{"compound": "the product complex of the gas-phase ligand exchange TaBr5 + Al(N(CH3)2)3 → Ta(N(CH3)2)Br4 + Al(N(CH3)2)2Br", "system": "singlet", "method": "ωB97X-D3(BJ)", "Al–Br distance (bond formed in the reaction) [Å]": 2.29, "Mayer bond order (MBO) of the Al–Br bond created during the reaction": 1.12}
{"compound": "pre-reaction complex of the gas-phase ligand exchange WH₃Br₂ + AlH₃ → WH₄Br + AlH₂Br", "system": "doublet", "method": "ωB97X-D3(BJ)", "Al–Br distance (bond formed in the reaction) [Å]": 4.49, "Mayer bond order (MBO) of the Al–Br bond created during the reaction": 0.00}